DFT results

crystal	symmetry	system	theory	VBM depth below vacuum [eV]
FeCl$_2$·2H$_2$O(110) surface	C2/m	terminated by H over ClO, from the bulk band edges	r2SCAN+U+rVV10	5.98
Ti$_2$NiO$_5$(001) surface	Cmcm	terminated by half a plane of NiO over O, from the bulk band edges	r2SCAN+U	5.95
SrGe7P12	R-3	(10-11) surface, ending in Sr over Ge, from the bulk band edges	r2SCAN meta-GGA	3.76
BiAgSrSe$_3$(100) surface	P2$_1$/m	terminated by Ag over Se, from the bulk band edges	HSE06 hybrid DFT	5.43